Calculated properties

Within MN12-L, a neutral missing magnesium atom (VMg) in orthorhombic MgRuSi4 [Fmmm, orthorhombic] (24 atoms/cell) is found to have a density of states within about 0.4 eV of the Fermi level of 0.214 states/eV per atom.